Calculated properties

With HSE06, we obtain for CoNiAlSi2 (space group P2/c) a density of states N(E) averaged over approximately EF ± 0.4 eV of 0.153 states/eV per atom.

With HSE06, we obtain for AlZn2CuTe4 (space group C2) a calculated band-gap energy of 2.0 eV.

Calculations on BiBaF6 (space group R-3m) (at p = 8 GPa) with r²SCAN+rVV10 yield a density of states N(E) averaged over approximately EF ± 0.2 eV of 0.388 states/eV per atom.

With HSE06, we obtain for dicobalt boride (Co2B) (space group I4/mcm) (remark: doubtful: the cells may differ in a second way, such as a distortion that only some of them made, so their differences needn't come from the stated change) a total magnetic moment per atom of 1.0 μB per atom. Experiment gives it a saturation moment per atom of 0.507 μB (printed per 3d atom).

With r²SCAN, we obtain for TaVO4 (space group P2/c) a min. optical phonon freq. at Γ (imag. as negative) of 115.3 cm⁻¹.

With r²SCAN, we obtain for CaRb2Se2O8 (space group R-3m) (in the Rb2PbSe2O8 lattice) a modulus of rigidity (Hill average) of 17.50 GPa, a Hill Young's modulus EH of 44.82 GPa, a stiffness matrix element C11 of 60.09 GPa, a stiffness matrix element C12 of 29.10 GPa and a stiffness matrix element C13 of 16.29 GPa.

Calculations on AlGaInSb3 (space group I4mm) with SCAN yield a density of states N(E) averaged over approximately EF ± 0.2 eV of 0.465 states/eV per atom.

With r²SCAN, we obtain for GaNiMo4C2 (space group P-6m2) (remark: doubtful: two programs disagree under PBEsol) an imaginary refractive index (589 nm) of 3.507.

With LDA, we obtain for MnSnHfN (space group Cmcm) (remark: doubtful: it includes the strain energy of another functional's geometry) an E_f of -0.2 eV per atom.

With optPBE-vdW, we obtain for Ag4Li (space group Immm) an E_f of -0.1 eV per atom.

With HSE06, we obtain for Rh4As4Te3Se (space group R3) a ρ_calc of 8.571 g/cc, a mean NN distance of 2.501 Å, an a-axis lattice constant of 8.606 Å, a c lattice constant of 10.63 Å and a mean Rh-site bond distance (CN = 6) of 2.540 Å.

Calculations on C8H8BrNO2 (space group P2_1) (at p = 1 GPa) with DD-RSH-CAM yield a calculated band-gap energy of 4.9 eV.

Calculations on AuV (space group R-3m) with PBEsol+SOC (remark: doubtful: it includes the strain energy of another functional's geometry) yield an energy per atom referenced to the P21/m structure of 169.2 meV/atom.

Calculations on Al2CoSO8 (space group Cmmm) (biaxial ε∥ = +1.6%, (001) plane) with LDA yield a density of states N(E) averaged over approximately EF ± 0.4 eV of 0.292 states/eV per atom, a spin polarisation of the electronic states near the Fermi level of -47.11 % and a maximum atom-resolved spin moment of 0.634 Bohr magnetons.

With WC, we obtain for Ti3Y4O12 (space group R-3) a calculated band-gap energy of 2.9 eV.

Calculations on Co6Hf2B (space group Fm-3m) (biaxial ε∥ = +0.75%, (001) plane) with PBEsol+DMFT yield a largest long-lived d-shell local moment in the paramagnetic state of 0.261 Bohr magnetons, a max. instantaneous d moment of 1.421 Bohr magnetons and a quasiparticle mass enhancement factor m*/mb of 1.541.

With MN15-L, we obtain for LiAg2Cl3 (space group Cmcm) a calculated band-gap energy of 2.1 eV.

Calculations on As2SO2 (space group P1) (ordered, space group P1, 67% unlike pairs) with rev-vdW-DF2 (remark: doubtful: it relaxed to a cell whose proportions differ from the given one's by over 8%) yield an energy relative to the C2 ordering of -8.578 meV/atom.

With PBEsol, we obtain for FeZn6 (space group Fm-3m) a total magnetic moment per atom of 0.1 μB per atom.

With DD-r²SCANH, we obtain for CrLaH6 (space group R-3m) (remark: not the ground state) a total magnetic moment per atom of 0.4 μB per atom.

Calculations on CdGeI4 (space group C2/m) with LDA yield a mean atomic volume of 34 Å³/atom.

Calculations on Fe2RuSr3O9 (space group P-3m1) (biaxial ε∥ = -1%, (11-20) plane) with PBEsol yield a calculated band-gap energy of 0.0 eV.

Calculations on Al4Ga2LuP7 (space group Imm2) with PBEsol yield a conduction-band effective mass of 2.10 mₑ.

Calculations on marcasite iron(II) disulfide with optB88-vdW yield a conduction-band effective mass of 1.45 mₑ.